First-principles data

Formula & Space group & System & Theory & Remark & Result \\
\hline
Pb2GeSi9 & P3m1 & - & SCAN & - & density of states within about 0.4 eV of the Fermi level 0.180 states/eV per atom \\
Zr2Zn2AlIn3 & Fmmm & - & LDA & - & density of states within about 0.4 eV of the Fermi level 0.293 states/eV per atom \\
V2Al3 & P-1 & - & optB88-vdW & - & density of states within about 0.4 eV of the Fermi level 0.490 states/eV per atom \\
La6Pb3O2 & I4/mmm & - & r2SCAN & - & density of states within about 0.4 eV of the Fermi level 0.507 states/eV per atom \\
Al8As3N5 & I-4m2 & - & PBEsol & - & density of states within about 0.4 eV of the Fermi level 0.167 states/eV per atom; highest zone-centre vibration of the computed cell 630.1 cm⁻¹; energy of mixing from AlAs and AlN in the F-43m structure 379.0 meV/atom \\
Mo2RhAl9 & P312 & - & HSE06 & - & density of states within about 0.4 eV of the Fermi level 0.245 states/eV per atom \\
Hf3MoZr2C2N4 & Amm2 & - & PBEsol & - & density of states within about 0.4 eV of the Fermi level 0.374 states/eV per atom; shear modulus (Hill average) 167.2 GPa; Young's modulus (Hill average) 416.3 GPa; highest zone-centre vibration of the computed cell 636.4 cm⁻¹; largest spin moment on one atom 0.283 μB; Poisson's ratio (Hill average) 0.244 \\
MgNi2AuN & P4/mmm & - & HSE06 & - & density of states within about 0.4 eV of the Fermi level 0.349 states/eV per atom \\
Co3NiMn4 & Im-3m & - & r2SCAN & - & density of states within about 0.4 eV of the Fermi level 0.656 states/eV per atom; spin polarisation near the Fermi level 66.88 %; highest zone-centre vibration of the computed cell 314.9 cm⁻¹; largest spin moment on one atom 3.289 μB; energy of mixing from NiMn and CoMn in the Pm-3m structure -18.90 meV/atom \\
HfVO4 & I4_1md & - & OFR2 & - & density of states within about 0.4 eV of the Fermi level 0.346 states/eV per atom; spin polarisation near the Fermi level 99.57 %; largest spin moment on one atom 1.017 μB \\
Ba2Sr2Cd4Si3Ge & I4mm & keeping the Ba2Sr2Mg4Si3Ge lattice & BLYP & - & density of states within about 0.4 eV of the Fermi level 0.227 states/eV per atom \\
TaW2N3 & R32 & - & LDA & - & density of states within about 0.4 eV of the Fermi level 0.430 states/eV per atom; energy of mixing from WN and TaN in the P-6m2 structure -5.944 meV/atom \\
LaCu2ZnHg & F222 & - & TM & - & density of states within about 0.4 eV of the Fermi level 0.595 states/eV per atom \\
Ga4Al2Sb5As & C222 & - & HSE06 & - & density of states within about 0.4 eV of the Fermi level 0.311 states/eV per atom \\
RuRh2Ga3 & P4/mmm & - & PBEsol & - & density of states within about 0.4 eV of the Fermi level 0.340 states/eV per atom \\
LaZnAl & Imm2 & - & HSE12s & - & density of states within about 0.4 eV of the Fermi level 0.481 states/eV per atom \\
Cr4AlInB4 & C2/m & - & OFR2 & - & density of states within about 0.4 eV of the Fermi level 0.654 states/eV per atom; energy of mixing from Cr2AlB2 and Cr2InB2 in the Cmmm structure 34.78 meV/atom \\
HfPtGa2 & Cmcm & - & r2SCAN & - & density of states within about 0.4 eV of the Fermi level 0.338 states/eV per atom; highest zone-centre vibration of the computed cell 249.3 cm⁻¹ \\
AgAu2SF2 & Immm & - & HSE06 & - & density of states within about 0.4 eV of the Fermi level 0.142 states/eV per atom; highest zone-centre vibration of the computed cell 318.8 cm⁻¹ \\
Mo2TiTe6 & R-3 & - & r2SCAN & doubtful: a missing or small moment may come from starting with too little spin, or none & density of states within about 0.4 eV of the Fermi level 0.500 states/eV per atom \\
AlNb2W3 & P2/m & - & PBEsol & - & density of states within about 0.4 eV of the Fermi level 0.712 states/eV per atom; highest zone-centre vibration of the computed cell 332.9 cm⁻¹ \\
BaNbP2O8 & C2/m & +2.25% uniaxial strain along [100], other dimensions held & HSE06 & doubtful: a missing or small moment may come from starting with too little spin, or none & density of states within about 0.4 eV of the Fermi level 0.168 states/eV per atom \\
Hf2AlC & C2/m & - & r2SCAN+SOC & - & density of states within about 0.4 eV of the Fermi level 0.286 states/eV per atom \\
SrCu2O3 & Cmmm & - & LDA & - & density of states within about 0.4 eV of the Fermi level 0.299 states/eV per atom \\
Fe2Co4AlGaC2 & I4/mmm & - & r2SCAN & - & density of states within about 0.4 eV of the Fermi level 0.568 states/eV per atom; spin polarisation near the Fermi level -33.96 %; highest zone-centre vibration of the computed cell 737.4 cm⁻¹; largest spin moment on one atom 2.145 μB \\
NbMoS4 & Pm & - & r2SCAN & - & density of states within about 0.4 eV of the Fermi level 0.484 states/eV per atom \\
YRh2Al2 & Fmmm & - & r2SCAN & - & density of states within about 0.4 eV of the Fermi level 0.465 states/eV per atom; highest zone-centre vibration of the computed cell 384.7 cm⁻¹ \\
Y4AsSb3 & Cmmm & - & LDA & - & density of states within about 0.4 eV of the Fermi level 0.168 states/eV per atom \\
SnSiGe2S4Se4 & C2/m & - & LDA & - & density of states within about 0.4 eV of the Fermi level 0.238 states/eV per atom \\
PtTiNb2S8 & P3m1 & - & GFN1-xTB (tight binding) & doubtful: it relaxed to a cell whose proportions differ from the given one's by over 8% & density of states within about 0.4 eV of the Fermi level 1.015 states/eV per atom \\
TaAu & P4/nmm & (2,2) superlattice & r2SCAN & - & density of states within about 0.4 eV of the Fermi level 0.817 states/eV per atom; Drude plasma energy (mean over directions) 4.578 eV; Drude plasma energy (in the basal plane) 5.213 eV; Drude plasma energy (along c) 2.920 eV; resistivity times mean free path, ρλ (mean over directions) 9.089 10⁻¹⁶ Ω m²; resistivity times mean free path, ρλ (in the basal plane) 7.288 10⁻¹⁶ Ω m² \\
TiMo3S4Te4 & P3m1 & -0.5% uniaxial strain along [11-20] & r2SCAN+D3(BJ) & - & density of states within about 0.4 eV of the Fermi level 0.328 states/eV per atom; energy relative to the unstrained cell 0.150 meV/atom; uniaxial stress, positive in tension -0.505 GPa \\